{"formula": "amorphous Si3N4 with 4.3 F and 4.3 NH per nm²", "case": "surface N atom (bonded to 3 Si; 2.1 Å below the surface's top heavy atom; one of 11 alike)", "xc": "r²SCAN+rVV10", "remark": "one small patch, and a learned potential made the glass; the surface is metastable, as it has a lower form", "length of the shortest nitrogen–silicon bond [Å]": 1.73, "longest N–Si bond length [Å]": 1.74}
{"formula": "O-precovered Ru(0001) (0.25 ML, hcp sites, 2×2)", "case": "N atom (bonded to 3 Si) of intact adsorbed trisilylamine, coverage 0.99 per nm²", "xc": "r²SCAN+rVV10", "remark": "at best metastable, as a reacted form is lower", "length of the shortest nitrogen–silicon bond [Å]": 1.74, "longest N–Si bond length [Å]": 1.78, "perpendicular height above the outermost heavy atom of the adsorbate-free substrate [Å]": 1.9}